First-principles data

| crystal | symmetry | system | functional | remark | change in the relaxed work of separation per Mo atom (its segregation energy from the crystal to the new surface, negative if it embrittles) [eV] | relative change in the relaxed work of separation (from the pure crystal's) [%] | relaxed work of separation (both faces together) [J/m²] |
|---|---|---|---|---|---|---|---|
| TaN (tantalum mononitride) | P-6m2 | (10-10) cleavage through a layer of substitutional Mo on Ta sites, WC prototype, Mo coverage 2.95 nm⁻², i.e. 1 Mo per 4 primitive in-plane cells, charge-neutral supercell, cut through an interplanar gap of 1.70 Å, one face N-terminated and the other Ta-terminated | RPBE on rescaled r2SCAN geometries | not checked against measurements; may be of another magnetic state; the clean faces are a reconstruction, which may need heat to form | 0.00 | 0.0 | 2.91 |